At the PBEsol+SOC level, tetragonal MgKCsSe2 (space group P-4m2) (using the CsKMgTe2 cell parameters) (remark: doubtful) shows a hole effective mass (harmonic mean over directions) of 1.704 m_e.
According to r2SCAN+D3(BJ)-ATM, V2Mo2O11 (space group R-3m) (-1% uniaxial strain along [0001]) (remark: doubtful) has a hole effective mass (harmonic mean over directions) of 2.079 m_e.
According to DFT-PBEsol, orthorhombic Pb3CdSTe3 (space group Pmm2) has a hole effective mass (harmonic mean over directions) of 0.558 m_e.
At the DFT-PBE level, monoclinic ordered Ge1.5Si1.5N4 (space group C2) (remark: doubtful) shows a hole effective mass (harmonic mean over directions) of 1.386 m_e.
According to LAK, In4AlGaN6 (space group Cm) has a hole effective mass (harmonic mean over directions) of 0.360 m_e.
At the DFT-PBE level, orthorhombic ZrAl2SrO6 (space group Imm2) ((001) in-plane biaxial strain of +1.6%, no out-of-plane cell relaxation) shows a hole effective mass (harmonic mean over directions) of 1.253 m_e, an energy difference ΔE with respect to the unstrained lattice of 5.288 meV atom⁻¹ and an avg. in-plane stress (+ = tension) of 5.191 GPa.
According to GLLB-SC, orthorhombic ordered In0.75Ga0.25P (space group Amm2) (+1.5% biaxial strain parallel to (001)) has a hole effective mass (harmonic mean over directions) of 0.221 m_e.
According to DFT (r2SCAN), orthorhombic Zn2MgSe3 (space group Imm2) (under uniaxial strain of +4.5% in the [001] direction, other dimensions fixed) has a hole effective mass (harmonic mean over directions) of 0.366 m_e, an energy difference ΔE with respect to the unstrained lattice of 11.55 meV atom⁻¹ and a σ (uniaxial, tension positive) of 3.497 GPa.